DFT results

Q: What does PBEsol on r²SCAN geometries give for one impact of a neutral 50 eV Ne atom on bare monoclinic HfO2(-111) (incident along the normal, aimed at a point 0.1 Å from the highest Hf atom, on a line that passes 1.69 Å from O at the top and 0.10 Å from Hf 0.9 Å below the top, slab at 0 K, at the moment of the greatest force on the projectile) (remark: not checked against measurements; the pseudopotentials make the closest collision's repulsion too high; one trajectory, not a mean)?
A: The relative potential energy (reference: substrate at rest, projectile far from the surface) is 44.39 eV.

Task: estimate the rev-vdW-DF2 result for CH2 on Ru(0001) with 6.9 preadsorbed CH3 per nm² (slab area 1.02 × 10⁻¹⁴ cm² per cell).
Answer: adsorbate net charge from Bader charge analysis -0.45 e, adsorption-induced work function shift Δφ 0.01 eV and highest unscaled harmonic adsorbate frequency ω_max 2898 cm-1

Task: estimate the r2SCAN result for interstitial C in β-Ga2O3 in C2/m (charge +4).
Answer: mean QTAIM charge q(O) of 2 atoms 3.0 Å from the centre of the defect -1.30 e, mean QTAIM charge q(Ga) of 2 atoms 3.2 Å from the centre of the defect 2.00 e, mean QTAIM charge q(O) of 2 atoms 3.4 Å from the centre of the defect -1.28 e and QTAIM charge of a single O atom 3.8 Å away from the defect centre -1.29 e

Task: estimate the r²SCAN+rVV10 result for wurtzite ZnO with hafnium substituted on 2.08% of cation sites and a compensating cation-vacancy concentration of 2.08% of cation sites (zero pressure, one Zn46HfO48 SQS).
Answer: cell volume per cation 23.53 Å3, c/a lattice parameter ratio 1.599 and average internal parameter u 0.3872